NbCrCN in #160, neutral N(C) center, 28-atom simulation cell, with respect to the elemental phases | SevenNet-l3i5 (machine-learned potential) | defect formation enthalpy ΔHf -0.9 eV
GaIn4ScN6 in #8 | LDA | calculated max. energy gap near EF 0.575 eV | calculated E_gap (HOMO-LUMO) 0.575 eV
Cd3Hg2STe4 in R3m, (11-20) surface, 6.8 Å film | HSE06 | ionization energy 5.7 eV
BiSbSe2Te in #160, two-dimensional (2D) nanosheet, 1-layer | HSE06@PBE | E_vac − E_CBM 4.5 eV
zinc-blende ZnS in F-43m, Ta substituting for Zn, 1 in 27 | BEEF-vdW (remark: doubtful: the moment doesn't fit the electron count, so bands are partly filled on this k-mesh) | net spin magnetic moment per cell 1.437 μ_B | maximum spin magnetic moment on a single atom 0.866 μ_B
GaCr3N in #166, Si(Ga) center, 1/7 substitution | r2SCAN | near-Fermi-level density of states (DOS, window half-width ≈ 0.4 eV) 0.910 states/eV per atom
(100) Al2FeMn surface in #119, 7.2-Å-thick slab | LDA (remark: doubtful: it includes the strain energy of another functional's geometry) | specific surface energy 2.4 J/m2
Rh2Mg2Sr in #139, neutral V(Rh) center, 25-atom simulation cell, with respect to the elemental phases | SevenNet-0 (machine-learned potential) | defect formation enthalpy ΔHf 0.2 eV